DFT results

We ran r2SCAN+rVV10 on the band of the skeletal bend at N bonded to two C and two Ru (mixed with the rock of CH3 bonded to N; symmetric Ru-N stretch of N bonded to two C and two Ru; the highest in wavenumber of 3 such; one mode per cell) at the reacting site before the step NMe2* → NMe* + CH3* (earlier: NMe2 is adsorbed alone) on bare Ru(0001) surface (1.0 nm² cell) and found that its share of the named motion in the band is 50 %.
We ran r2SCAN+rVV10 on the band of the rock of CH3 bonded to Si (the highest in wavenumber of 3 such; 3 modes per cell) at the reacting site before the step O-SiMe3* + [AlMe2(OiPr)]2 → O-Al2Me3(OiPr)2* + SiMe4 (earlier: SiMe3(NMe2) binds at O-H and loses NMe2 as HNMe2) on α-cristobalite SiO2(101) with 4.9 single silanols per nm² (1.6 nm² cell) and found that its share of the named motion in the band is 68 %.